| Crystal | Space group | Functional | Result |
|---|---|---|---|
| SrPt3Rh4O12 | Im-3 | r2SCAN | highest NQR line (O) 1.89 MHz |
| Fe4InSb12 | No. 204 | r2SCAN | highest NQR line (Sb) 69.6 MHz |
| Cs2RbCrH6 | No. 225 | r2SCAN | highest NQR line (H) 0.036 MHz |
| Ba2YSnO6 | No. 225 | r2SCAN | highest NQR line (O) 0.232 MHz |
| AcMn3Ga4O12 | No. 204 | r2SCAN+U | highest NQR line (O) 1.30 MHz |
| Fr2NaAlH6 | No. 225 | r2SCAN | highest NQR line (H) 0.027 MHz |
| Ba2ScUO6 | No. 225 | r2SCAN+U | highest NQR line (O) 0.120 MHz |
| Sc8C3NS3 | R-3m | r2SCAN | highest NQR line (S) 1.61 MHz |